Simulation summary

formula & system & method & remark & result \\
\hline
clean ($\bar{1}$11)-oriented monoclinic HfO$_2$ surface & Br atom (bonded to O of the surface) of reacted Br2 (split into Br (on Hf) and Br (on O)), coverage 0.76 per nm² & HSE06 ΔSCF on r2SCAN+rVV10 geometries & not checked against measurements; other products may be lower; less sure, as electrons probably drifted into a level that the hole pulls down & BE(Br 3d5/2) − BE(Br 3d5/2, Br bonded to Br in Br$_2$ gas) -1.28 eV \\
bare TiN(100) & Br atom (bonded to Ti, and to Ti of the surface; one of 4 alike) of intact adsorbed TiBr4, coverage 0.86 per nm² & r2SCAN ΔSCF on r2SCAN+rVV10 geometries & not checked against measurements & Br 3d5/2 binding energy shift relative to Br bonded to Ti in gas-phase TiBr$_4$ (work function of the adsorbate-free surface added) -3.88 eV; Br 3d5/2 BE shift, initial-state part (adsorbate-free surface WF added, reference: Br bonded to Ti in gas-phase TiBr$_4$) -1.94 eV; electronic relaxation part of the work-function-corrected bromine 3d5/2 XPS shift vs. Br attached to Ti in TiBr$_4$ vapour (Φ of the adsorbate-free surface added) -1.94 eV \\